First-principles data

* triclinic CsRbLi2SiO4 in P-1: PBEsol+D3 (remark: doubtful: it includes the strain energy of another functional's geometry) energy of mixing from Rb2Li2SiO4 and Cs2Li2SiO4 in the P-1 structure -8.410 meV/atom
* triclinic CsRb3Li4Si2O8 in P1: PBEsol energy of mixing from Rb2Li2SiO4 and Cs2Li2SiO4 in the P-1 structure -1.265 meV/atom